DFT results

crystal; space group; theory; net magnetic moment μ [Bohr magnetons per atom]
NaTlTe2; I-42d; DFT-PBE; 0.00
SrP2O6; C2; DFT-r2SCAN; 0.00
Cs₅CuAs₂; No. 166; r2SCAN+rVV10; 0.00
Li2NiFeO4; C2/c; r2SCAN+U; 0.00
Te; No. 65; DFT-PBE; 0.00
Mn₄FeSb₅; No. 20; DFT-r2SCAN; 1.74
MnFeSi; No. 62; DFT-r2SCAN; 1.68
ScPdZn₂; No. 63; DFT-r2SCAN; 0.00
Li₂SrO₂; No. 164; DFT-r2SCAN; 0.00
In4GaP5; P21; DFT-r2SCAN; 0.00
SrCaRh; Pnma; DFT-PBE; 0.00
Ga₂(BO₃)F₃; No. 150; DFT-r2SCAN; 0.00
VO2; Pca21; DFT-HSE06; 0.33
LaC₆; No. 166; DFT-r2SCAN; 0.00
KTlO2; R-3m; rev-vdW-DF2; 0.00
α-ThSi2-type CaSi₂; -; DFT-PBE; 0.00
P2NBr7; C2/m; r2SCAN+rVV10; 0.00
Rb₄Li₂Gd₃H₁₁; No. 107; DFT-PBE; 0.00
Cs₄AuInSn₃; No. 9; DFT-PBE; 0.00
alpha-CsSO2F; Pnma; DFT-r2SCAN; 0.00
RbCuF₄; No. 189; DFT-r2SCAN; 0.00
CaPdSn₂; No. 63; DFT-r2SCAN; 0.00
PdVF₇; No. 8; r2SCAN+U; 0.00
YRuGe; P4/nmm; DFT-PBE; 0.00